| Crystal | Space group | System | Functional | Vacuum work function [eV] |
|---|---|---|---|---|
| monoclinic Er2Fe2Si2C (100) | C2/m, monoclinic | a half-occupied layer of Er termination above C | r2SCAN | 3.14 |
| tetragonal TaNb2Mo3 (001) | P4/mmm, tetragonal | Mo termination above Ta | r2SCAN | 3.80 |
| Co3B | Pnma | (010) surface, ending in Co over Co | r2SCAN | 4.58 |
| orthorhombic Sr3In4Pb (001) | Cmcm, orthorhombic | SrPb termination above Sr | r2SCAN | 3.18 |
| rhombohedral ordered Hf0.375Zr0.625N (10-11) | R-3m, rhombohedral | a half-occupied layer of Hf2Zr2 termination above 4 N | r2SCAN | 4.04 |
| NdMgPt | P-62m | (0001) surface, ending in Mg3Pt2 over Nd3Pt | r2SCAN | 3.52 |
| orthorhombic Ca4ZnGa3 (001) | Pmm2, orthorhombic | Ca termination above Zn | r2SCAN | 2.80 |
| tetragonal YPt3B (100) | P4mm, tetragonal | a half-occupied layer of YPt termination above Pt2B | r2SCAN | 3.53 |